First-principles data

## cubic silver antimony ditelluride (Fd-3m, no. 227), (110) slab, 6.0 Å film
PET-OMAD-S (machine-learned potential) results
surface energy γ: 0.20 J m⁻²

## sinoite (disilicon dinitride oxide), Pt<sub>Si</sub> defect, 1 in 16
HISS results
remark: doubtful
computed largest spacing between adjacent energy levels near the Fermi level: 2.715 eV

## trigonal KNaCu<sub>2</sub>Te<sub>2</sub> (P-3m1, no. 164), (11-20) slab, 8.8 Å film
DFT-PBEsol results
computed energy gap: 1.56 eV

## orthorhombic SrPb<sub>2</sub>Se<sub>3</sub> (Immm, no. 71)
DFT-PBEsol results
electron effective mass m*: 0.20 m0

## trigonal ScPd<sub>2</sub>AgGa<sub>2</sub> (P-3m1, no. 164), (10-10) slab, 7.6 Å film
DFT-r2SCAN results
surface energy γ: 1.40 J m⁻²

## PdNiCu4, (110) film, about 9 Å thick, with Ag for the outermost Cu
DFT-PBEsol results
remark: doubtful
DOS within ~0.2 eV of E<sub>F</sub>: 0.516 states/eV per atom

## LaAu2Ag2 (I4/mmm), (100) surface, 8.0 Å film
HISS results
remark: doubtful
DOS within ~0.2 eV of E<sub>F</sub>: 0.348 states/eV per atom

## orthorhombic NiAgIn<sub>2</sub> (Imm2, no. 44)
HISS results
DOS within ~0.2 eV of E<sub>F</sub>: 0.350 states/eV per atom
avg. Fermi velocity v<sub>F</sub>: 9.391 10⁵ m/s